We ran evGW0@r²SCAN on Rb2SnSe2O8 [R-3m] and found that its computed direct band gap is 5.979 eV.
We ran SevenNet-l3i5 (machine-learned potential) on AgCr<sub>6</sub>Se<sub>8</sub> [R-3] and found that its V/N is 19 A^3/atom.
We ran PBEsol+D3 on C<sub>6</sub>H<sub>28</sub>N<sub>6</sub>S<sub>6</sub>Sn<sub>2</sub> [P-1] (remark: doubtful: it includes the strain energy of another functional's geometry) and found that its formation enthalpy is -0.4 eV/atom.
We ran HSE06 on ZnPt<sub>4</sub>Cr [P4/mmm] (remark: not the ground state) and found that its computed bandgap energy is 0.0 eV.
We ran PBEsol on Mn2CuGa [F-43m] and found that its V/N is 12 A^3/atom.
We ran r²SCAN on BaCo6As2 [P4/mmm] (+2.4% biaxial strain in the (001) plane, other dimensions held) and found that its net magnetization is 1.1 μ_B/atom.
We ran LDA on NbSiSe [P4/nmm] and found that its density of states N(E) averaged over approximately E<sub>F</sub> ± 0.2 eV is 0.446 states/eV per atom.
When TaMoRu3Co3 [P-4m2] is calculated with WC, the density of states N(E) averaged over approximately E<sub>F</sub> ± 0.2 eV is 0.936 states/eV per atom.
We ran PBEsol+DMFT on CrTi<sub>4</sub>CN<sub>4</sub> [I4mm] and found that its largest screened d-shell local moment in the paramagnetic phase is 2.218 Bohr magnetons and its largest instantaneous d-shell moment m<sub>inst</sub> is 2.667 Bohr magnetons.
When Au<sub>3</sub>Ni<sub>4</sub>Co [Cmmm] is calculated with PET-OMat-S (machine-learned potential), the V/N is 13 A^3/atom.
When SeS [P1] (+1% biaxial strain in the (001) plane) is calculated with GLLB-SC (remark: doubtful), the average electron effective mass is 1.23 m₀.
We ran r²SCAN+D3(BJ) on C<sub>10</sub>H<sub>6</sub>Tl<sub>2</sub>F<sub>4</sub>N<sub>4</sub> [C2/m] (at 3 GPa) (remark: without LO-TO splitting) and found that its ω<sub>max</sub>(Γ) is 3291 cm⁻¹.